Calculated properties

Crystal & Case & Theory & Remark & Initial-state ΔBE(Zn 1s) vs. the Zn mean in the defect-free film [eV] & Zn 1s binding energy shift in the initial-state approximation, relative to the same atom without the defect [eV] \\
\hline
amorphous InGaZnO$_4$ quenched at 270 K/ps & Zn atom (bonded to 4 O; 3.82 Å from the defect) at an O vacancy (charge +2; the missing O was bonded to 2 In and 1 Ga; nearest metals Ga at 1.9 Å, In at 2.4 Å, In at 2.6 Å, Ga at 3.5 Å and Ga at 3.5 Å) & r2SCAN & not checked against measurements; a learned potential made the glass; without the cell's charged background, about 0.2 eV higher per unit of positive charge; with the core hole its sign may differ & 0.45 & 0.19 \\